Simulation summary

## KGdSiTe4 (Pnma)
r2SCAN meta-GGA results
density: 4.58 g/cm³
energy above competing phases: 89 meV/atom
cohesive energy: 3.56 eV/atom